Sc5SbSe4 (C2/m), Te substituting for Se (site 1 of 2), 1 in 12; PBEsol; density of states N(E) averaged over approximately E_F ± 0.4 eV 0.552 states/eV per atom
BeGeAs2 (No. 122), Te replacing As, 1/20 substitution; HSE06 (remark: doubtful: it includes the strain energy of another functional's geometry); ΔE_sub 1.44 eV
InAg2BS4(100) (No. 82), d_slab = 11.1 Å; HISS; theoretical minimum direct energy gap 2.908 eV
RhPd4Pt4 (Cm); PET-OMat-S (machine-learned potential); formation energy from the elements -0.02 eV atom⁻¹
NiRuScSi2 (No. 119), neutral Ni vacancy defect, 25-atom host supercell; OFR2; density of states N(E) averaged over approximately E_F ± 0.4 eV 0.521 states/eV per atom
Fe7Mn(100) (No. 139), d_slab = 7.9 Å; HSE06 (remark: doubtful); E_vac − E_F 4.88 eV
ZrMnCu2S4 (No. 42), neutral H interstitial, relative to the pure elements, supercell of 32 atoms; MACE-MPA-0 (machine-learned potential); defect formation enthalpy ΔH_f 0.56 eV
LaCoZn (P-62m), (10-10) surface, 12.1 Å film; PBEsol; surface formation energy 1.22 J/m^2
L12 Co3V, Mo replacing vanadium, 1/8 substitution; HSE06; ΔE_sub 1.13 eV
AlGa5P2As4 (No. 156); HSE06; theoretical widest gap in the density of states around E_F 1.562 eV; theoretical E_gap (HOMO-LUMO) 1.562 eV
full-Heusler Co2MnGe, Be replacing Mn, 1/8 substitution; PBEsol; density of states N(E) averaged over approximately E_F ± 0.4 eV 0.426 states/eV per atom; spin polarization around the Fermi energy 57.85 %; net spin magnetic moment per cell 35.02 μ_B; max. atomic spin moment m_s 2.941 μ_B
SrGeF(11-20) (No. 166), d_slab = 4.1 Å; WC; EA 2.28 eV
Ba2SiTe4 (No. 11), Sr replacing Ba (site 2 of 2), 1/8 substitution; PET-OMat-S (machine-learned potential); ΔE_sub 0.45 eV
Zn2MgSe2Te(010) (No. 8), d_slab = 8.3 Å; MS0; theoretical minimum direct energy gap 2.618 eV
MoNbTa2Se8 (No. 187), neutral Se vacancy defect (site 1 of 4), relative to the pure elements, supercell of 36 atoms; PET-OMat-S (machine-learned potential) (remark: doubtful: it includes the strain energy of another functional's geometry); defect formation enthalpy ΔH_f 3.05 eV
LaRhSiN (P4/nmm); PBEsol (remark: without LO-TO splitting); maximum zone-center phonon frequency (no LO-TO splitting) 777 cm⁻¹
AlGa3InSb5 (No. 8); HSE06; theoretical minimum direct energy gap 0.796 eV
Hf4Ti4C5 (R3m); PBEsol; G_Hill 115.2 GPa; Young's modulus (Voigt–Reuss–Hill average) 283.7 GPa; single-crystal elastic constant C11 364.4 GPa; single-crystal elastic constant C12 98.25 GPa; single-crystal elastic constant C13 88.71 GPa; single-crystal elastic constant C33 310.9 GPa
MgAuSb (F-43m), (110) surface, 11.4 Å film; HSE06; theoretical E_g 0.00 eV
PtB(11-20) (No. 164), d_slab = 9.2 Å; MGGAC; density of states N(E) averaged over approximately E_F ± 0.2 eV 0.255 states/eV per atom
Ti4C2SSe (No. 187), As replacing S, 1/4 substitution; r²SCAN; density of states N(E) averaged over approximately E_F ± 0.4 eV 0.304 states/eV per atom
Fe5Ir (P4/mmm), (110) surface, 7.9 Å film; optB88-vdW; density of states N(E) averaged over approximately E_F ± 0.2 eV 1.067 states/eV per atom; spin polarization around the Fermi energy -9.42 %; max. atomic spin moment m_s 2.934 μ_B
Zr6BI12 (R-3), Nb substituting for Zr, 1 in 12; r²SCAN; a 14.81 Å; c 10.28 Å; mean dopant–nearest-neighbour distance 2.241 Å; change in cell volume per atom 0.109 %
TiSi3O8 (No. 47), neutral Si vacancy defect (site 1 of 3), 36-atom host supercell; r²SCAN; average outward displacement of the defect's nearest neighbors 0.158 Å; maximum host-atom displacement Δr_max 0.224 Å
MnMg3N3 (No. 63), neutral Mn vacancy defect, relative to the pure elements, supercell of 28 atoms; HSE06; defect formation enthalpy ΔH_f 5.32 eV
Ga4As3Sb (No. 25), Ge replacing As (site 1 of 2), 1/12 substitution; LDA (remark: doubtful: it includes the strain energy of another functional's geometry); ΔE_sub 0.82 eV
ZnIr2Hf (No. 225), Al replacing Zn, 1/8 substitution; r2SCAN+SOC (remark: doubtful); ΔE_sub -0.98 eV
Ni4CuRhAl8 (Cmmm); PBEsol; formation energy from the elements -0.17 eV atom⁻¹
LiCsTeBr2Cl4 (No. 5); BLYP+D3(BJ); V/N 33.3 Å3/atom
HfRuNiSi2 (I-4m2), (100) surface, 3.8 Å film; HSE06 (remark: doubtful); E_vac − E_F 4.25 eV
Ni3CoFe (No. 63); r²SCAN; V/N 10.8 Å3/atom
Ni4SrSbAs2 (No. 123), neutral O interstitial, 32-atom host supercell; r2SCAN+rVV10; density of states N(E) averaged over approximately E_F ± 0.4 eV 0.671 states/eV per atom